{"formula": "Ni2MoSi3 (11-20)", "sg": "R3m", "case": "5.6 Å film", "xc": "PBEsol", "average DOS within approximately ±0.2 eV of the Fermi level [states/eV per atom]": 0.814}
{"formula": "Pt2MoSi2Ge (110)", "sg": "Pmc21", "case": "9.8 Å film", "xc": "r²SCAN+D3(BJ)-ATM+SOC", "average DOS within approximately ±0.2 eV of the Fermi level [states/eV per atom]": 0.367}
{"formula": "Ag2Au2Mg3 (0001)", "sg": "R-3m", "case": "13.4 Å film", "xc": "PBEsol", "remark": "doubtful", "average DOS within approximately ±0.2 eV of the Fermi level [states/eV per atom]": 0.274}
{"formula": "Pb2HfRuO6", "sg": "I4/m", "xc": "TM", "average DOS within approximately ±0.2 eV of the Fermi level [states/eV per atom]": 0.296, "spin polarisation of the electronic states near the Fermi level [%]": -99.71, "maximum atom-resolved spin moment [μ_B]": 1.362}
{"formula": "SnRh2Ba (10-10)", "sg": "P63/mmc", "case": "3.9 Å film", "xc": "HSE06", "average DOS within approximately ±0.2 eV of the Fermi level [states/eV per atom]": 0.565}
{"formula": "PdZrSc2 (110)", "sg": "P4/mmm", "case": "7.0 Å film", "xc": "PBEsol", "average DOS within approximately ±0.2 eV of the Fermi level [states/eV per atom]": 1.194}
{"formula": "GaMnNi2 (100)", "sg": "I4/mmm", "case": "3.7 Å film", "xc": "PBEsol+SOC", "average DOS within approximately ±0.2 eV of the Fermi level [states/eV per atom]": 0.600, "maximum atom-resolved spin moment [μ_B]": 3.849, "maximum on-site orbital magnetic moment (absolute value) [μ_B]": 0.017}
{"formula": "AlMn2W (110)", "sg": "Fm-3m", "case": "8.3 Å film", "xc": "PBEsol", "average DOS within approximately ±0.2 eV of the Fermi level [states/eV per atom]": 0.841, "spin polarisation of the electronic states near the Fermi level [%]": -18.59, "maximum atom-resolved spin moment [μ_B]": 1.877}